DFT results

With RPBE//rev-vdW-DF2, we obtain for the elementary step CH2C(C)C(C)CH* + * → CH2CC* + CHCC* on Ru(10-11) an activation barrier from the adsorbed reactant of 0.86 eV.